Computed values

LAK on r²SCAN geometries gives an O atom (bonded to 1 In, 1 Ga and 2 Zn; to 1 In, 1 Ga and 1 Zn without the defect; 3.55 Å from the defect) at interstitial H (charge -1; as H on metal; nearest metals In at 1.8 Å, Ga at 2.8 Å, In at 3.1 Å, In at 3.1 Å and Zn at 3.2 Å) in low-density a-InGaZnO$_{4}$ (ρ = 4.75 g/cm³) (remark: such values missed their lab check; a learned potential made the glass; usually not the lowest form at this charge; the sign means little, as η is near 1) a quadrupole coupling C_Q of ¹⁷O of 2.92 MHz.